Simulation summary

Calculations on MoAl2 in P6/mmm with r2SCAN yield a ρ_0λ within the basal plane of 10.47 10⁻¹⁶ Ω m² and a bulk resistivity × MFP, c direction of 9.968 10⁻¹⁶ Ω m².
With r2SCAN, we obtain for Hf2Pd in I4/mmm a ρ_0λ within the basal plane of 12.06 10⁻¹⁶ Ω m² and a bulk resistivity × MFP, c direction of 12.23 10⁻¹⁶ Ω m².
With PBEsol, we obtain for TiMoN in I4_1md a ρ_0λ within the basal plane of 10.96 10⁻¹⁶ Ω m², a bulk resistivity × MFP, c direction of 19.30 10⁻¹⁶ Ω m², a VRH Poisson's ratio of 0.301, a polycrystalline P-wave velocity of 6.529 km s⁻¹, an aggregate shear-wave velocity V_S of 3.485 km s⁻¹ and a Θ_D (elastic) of 508.8 K.
With r2SCAN, we obtain for rock-salt TiN (uniaxial strain ∥ [001]: +1.2%) a ρ_0λ within the basal plane of 5.974 10⁻¹⁶ Ω m², a bulk resistivity × MFP, c direction of 6.056 10⁻¹⁶ Ω m², an E_strained − E_unstrained of 2.444 meV atom⁻¹ and a σ (uniaxial, tension positive) of 6.629 GPa.
With PBEsol, we obtain for W2TaC3 in P-6m2 a ρ_0λ within the basal plane of 10.65 10⁻¹⁶ Ω m², a bulk resistivity × MFP, c direction of 34.08 10⁻¹⁶ Ω m², a VRH Poisson's ratio of 0.236, a polycrystalline P-wave velocity of 6.715 km s⁻¹, an aggregate shear-wave velocity V_S of 3.946 km s⁻¹ and a Θ_D (elastic) of 592.8 K.
Calculations on Li in Im-3m ((001) biaxial strain, ε = -1.6%) with PBEsol yield a ρ_0λ within the basal plane of 9.407 10⁻¹⁶ Ω m², a bulk resistivity × MFP, c direction of 9.450 10⁻¹⁶ Ω m², an E_strained − E_unstrained of -0.119 meV atom⁻¹ and an average in-plane stress (tensile positive) of -0.011 GPa.
Calculations on YC2 in P6/mmm with r²SCAN+SOC yield a ρ_0λ within the basal plane of 5.706 10⁻¹⁶ Ω m² and a bulk resistivity × MFP, c direction of 8.023 10⁻¹⁶ Ω m².
Calculations on LaCu2 in P6/mmm with r2SCAN yield a ρ_0λ within the basal plane of 9.925 10⁻¹⁶ Ω m² and a bulk resistivity × MFP, c direction of 15.84 10⁻¹⁶ Ω m².
With PBEsol, we obtain for Zr2Ag in I4/mmm a ρ_0λ within the basal plane of 15.03 10⁻¹⁶ Ω m² and a bulk resistivity × MFP, c direction of 12.60 10⁻¹⁶ Ω m².
Calculations on RuAgRh2 in P3m1 with PBEsol yield a ρ_0λ within the basal plane of 5.412 10⁻¹⁶ Ω m² and a bulk resistivity × MFP, c direction of 9.960 10⁻¹⁶ Ω m².
Calculations on RuMoCSi in P3m1 with r2SCAN yield a ρ_0λ within the basal plane of 7.492 10⁻¹⁶ Ω m² and a bulk resistivity × MFP, c direction of 16.89 10⁻¹⁶ Ω m².
Calculations on NbTa2C3 in P-3m1 (lattice fixed to that of HfTa2C3) with PBEsol (remark: doubtful) yield a ρ_0λ within the basal plane of 7.459 10⁻¹⁶ Ω m².
With PBEsol, we obtain for Ti2NbCN2 in I4/mmm a ρ_0λ within the basal plane of 6.545 10⁻¹⁶ Ω m², a bulk resistivity × MFP, c direction of 17.28 10⁻¹⁶ Ω m², a VRH Poisson's ratio of 0.224, a polycrystalline P-wave velocity of 9.523 km s⁻¹, an aggregate shear-wave velocity V_S of 5.679 km s⁻¹ and a Θ_D (elastic) of 870.6 K.
Calculations on AuIn2 in Fm-3m (+2% biaxial strain in the (111) plane) with PBEsol yield a ρ_0λ within the basal plane of 11.49 10⁻¹⁶ Ω m², a bulk resistivity × MFP, c direction of 12.09 10⁻¹⁶ Ω m² and an average in-plane stress (tensile positive) of 2.216 GPa.
With PBE, we obtain for rock-salt ZrN in Fm-3m (-1.5% biaxial strain in the (001) plane) a ρ_0λ within the basal plane of 6.477 10⁻¹⁶ Ω m², a bulk resistivity × MFP, c direction of 6.742 10⁻¹⁶ Ω m², an E_strained − E_unstrained of 11.05 meV atom⁻¹ and an average in-plane stress (tensile positive) of -9.802 GPa.
With r2SCAN, we obtain for rock-salt TaC in Fm-3m (+0.5% biaxial strain in the (001) plane) a ρ_0λ within the basal plane of 7.029 10⁻¹⁶ Ω m², a bulk resistivity × MFP, c direction of 7.058 10⁻¹⁶ Ω m², an E_strained − E_unstrained of 1.494 meV atom⁻¹ and an average in-plane stress (tensile positive) of 4.271 GPa.